| Formula | Case | Theory | Remark | Grafting energy per additional molecule between grafting densities of 3.81 and 4.36 nm⁻² (negative = favourable) [eV] | Grafting energy per additional molecule between grafting densities of 4.36 and 5.09 nm⁻² (negative = favourable) [eV] |
|---|---|---|---|---|---|
| clean Pd(111) | ordered monolayer of the thiol C8H18S (R-SH → RS* + ½ H2, R = octyl) | optB88-vdW on rev-vdW-DF2 geometries | not checked against measurements; r2SCAN+rVV10's magnetism here may be an artefact; a small difference, which magnifies errors | -1.7 | -1.3 |